Computed values

SrCa7Co6Fe2O24 (Amm2, No. 38)
functional: HSE06
maximum magnitude of the atomic-sphere moment μ(Fe): 3.26 μB
maximum magnitude of the atomic-sphere moment μ(Co): 2.97 μB
maximum magnitude of the atomic-sphere moment μ(O): 0.16 μB

YSc3Pd2 (Pmc21)
functional: r²SCAN
Bader partial charge averaged over Y sites: 1.45 e
Bader partial charge averaged over Sc sites: 1.39 e
Bader partial charge averaged over Pd sites: -2.81 e

CaPd2Ag4 (I4/mmm)
functional: r²SCAN
Pd 4d PDOS per atom integrated over occupied states: 9.5
occupied Pd 4d band centre relative to EF: -2.29 eV
Ag 4d PDOS per atom integrated over occupied states: 9.9
occupied Ag 4d band centre relative to EF: -4.86 eV

NaCrHfO4 (Imma, No. 74)
functional: r2SCAN+U
ΔE to next VB (same spin): 0.00 eV